lone Pt atom adsorbed on Cu(110) with both in-plane lattice constants expanded by 1.5% by r2SCAN+rVV10 => shortest interatomic distance to Cu at the equilibrium adsorption site (lowest in energy) 2.43 angstrom, perpendicular height over the clean surface's highest atom, in the most favorable site 1.20 angstrom, atoms-in-molecules (AIM) charge at the lowest-energy site -0.60 e, abs(ms) of the adatom from Hirshfeld partitioning, lowest-energy adsorption site 0.00 μ_B